Simulation summary

ordered SnTe0.5S0.5 [#31], temperature: 900, bands: hse06, doping: 19 by Boltzmann transport at a constant relaxation time (r²SCAN's bands fitted to HSE06's, with spin-orbit coupling) => Seebeck coefficient at 900 K and an electron concentration of 10¹⁹ cm⁻³ in the constant relaxation time approximation -459 μV/K, conductivity effective mass m*c for 10¹⁹ cm⁻³ n-type doping at 900 K 0.44 m_e, Fermi surface complexity factor at an electron concentration of 10¹⁹ cm⁻³ and 900 K 4.6, doping-optimized n-type power factor at 900 K for a 10 fs scattering time 78.5 μW/(cm K²), peak thermoelectric power factor (PF) for electrons along the most favorable axis at 900 K with a constant relaxation time of 10 fs 140.2 μW/(cm K²), n-type PF_best/PF_worst at 900 K and the optimal doping for the best axis 3.4
potassium barium antimonide KBaSb [#216], temperature: 900, bands: hse06, doping: 19 by Boltzmann transport at a constant relaxation time (r²SCAN's bands fitted to HSE06's, without spin-orbit coupling) => Seebeck coefficient at 900 K and an electron concentration of 10¹⁹ cm⁻³ in the constant relaxation time approximation -478 μV/K, conductivity effective mass m*c for 10¹⁹ cm⁻³ n-type doping at 900 K 0.67 m_e, Fermi surface complexity factor at an electron concentration of 10¹⁹ cm⁻³ and 900 K 2.9, doping-optimized n-type power factor at 900 K for a 10 fs scattering time 73.7 μW/(cm K²), peak thermoelectric power factor (PF) for electrons along the most favorable axis at 900 K with a constant relaxation time of 10 fs 73.7 μW/(cm K²), n-type PF_best/PF_worst at 900 K and the optimal doping for the best axis 1.0
silver palladium oxide Ag2PdO3 [#155], temperature: 900, bands: hse06, doping: 19 by Boltzmann transport at a constant relaxation time (r²SCAN's bands fitted to HSE06's, with spin-orbit coupling) => Seebeck coefficient at 900 K and an electron concentration of 10¹⁹ cm⁻³ in the constant relaxation time approximation -554 μV/K, conductivity effective mass m*c for 10¹⁹ cm⁻³ n-type doping at 900 K 1.38 m_e, Fermi surface complexity factor at an electron concentration of 10¹⁹ cm⁻³ and 900 K 2.4, doping-optimized n-type power factor at 900 K for a 10 fs scattering time 49.0 μW/(cm K²), peak thermoelectric power factor (PF) for electrons along the most favorable axis at 900 K with a constant relaxation time of 10 fs 66.5 μW/(cm K²), n-type PF_best/PF_worst at 900 K and the optimal doping for the best axis 4.8
yttrium copper telluride YCuTe2 [#156], temperature: 900, bands: hse06, doping: 19 by Boltzmann transport at a constant relaxation time (r²SCAN's bands fitted to HSE06's, without spin-orbit coupling) => Seebeck coefficient at 900 K and an electron concentration of 10¹⁹ cm⁻³ in the constant relaxation time approximation -536 μV/K, conductivity effective mass m*c for 10¹⁹ cm⁻³ n-type doping at 900 K 0.64 m_e, Fermi surface complexity factor at an electron concentration of 10¹⁹ cm⁻³ and 900 K 6.2, doping-optimized n-type power factor at 900 K for a 10 fs scattering time 97.2 μW/(cm K²), peak thermoelectric power factor (PF) for electrons along the most favorable axis at 900 K with a constant relaxation time of 10 fs 144.0 μW/(cm K²), n-type PF_best/PF_worst at 900 K and the optimal doping for the best axis 31.8